At the DFT-r2SCAN level, TiTaMo6 intermetallic [P4/mmm] shows a reflectivity at 450 nm of 59 %, a reflectivity at 550 nm of 58 %, a reflectivity at 633 nm of 60 % and a reflectivity at 650 nm of 61 %.

According to DFT-r2SCAN, Sr3NiGa10 intermetallic [Pmmm] has a reflectivity at 450 nm of 52 %, a reflectivity at 550 nm of 53 %, a reflectivity at 633 nm of 53 % and a reflectivity at 650 nm of 52 %.

At the DFT-r2SCAN level, Ta2NbAl2 [P4/mbm] shows a reflectivity at 450 nm of 49 %, a reflectivity at 550 nm of 49 %, a reflectivity at 633 nm of 48 % and a reflectivity at 650 nm of 49 %.

At the DFT-r2SCAN level, Yb2CdPb [Fm-3m] shows a reflectivity at 450 nm of 62 %, a reflectivity at 550 nm of 54 %, a reflectivity at 633 nm of 56 % and a reflectivity at 650 nm of 58 %.